Simulation summary

Ca3Pt4Sn4 (#217); r2SCAN; imaginary part of the dielectric constant due to interband transitions at 0.5 eV 43; imaginary part of the dielectric constant due to interband transitions at 0.75 eV 27; imaginary part of the dielectric constant due to interband transitions at 1 eV 14; imaginary part of the dielectric constant due to interband transitions at 1.25 eV 17; imaginary part of the dielectric constant due to interband transitions at 1.5 eV 29; imaginary part of the dielectric constant due to interband transitions at 2 eV 19
LiCr5Se8 (#8); r2SCAN; electron effective mass 1.80 m0
BaMgTl (#129); r2SCAN; Bader partial charge averaged over Ba sites 1.13 e; Bader partial charge averaged over Mg sites 1.21 e; Bader partial charge averaged over Tl sites -2.34 e
CsSe2IO8 (#12); r2SCAN; electron effective mass along b 0.30 m0; electron effective mass at 20° from the normal to the bc plane 3.7 m0; effective mass of electrons at an angle of 20° to the crystallographic c axis 25 m0